First-principles data

* a-SiO2 functionalized with OH at 4.1 groups/nm², surface O atom (bonded to Si, and to B of the adsorbate; 0.4 Å below the adsorbate-free surface's top heavy atom) beside the adsorbed product of the step O-H* + BCl3 → O-BCl2* + HCl, coverage 0.69 per nm²: PBEsol ΔSCF on r2SCAN+rVV10 geometries (remark: its lab check passed, but had no case like this; one small patch, and a learned potential made the glass; the surface is metastable, as it has a lower form; the product may have lower forms) O 1s core-electron binding energy (CEBE) from the adsorbate-free substrate's vacuum level on a scale anchored to one measured line 538.87 eV, XPS chemical shift of O 1s from the substrate component 0.71 eV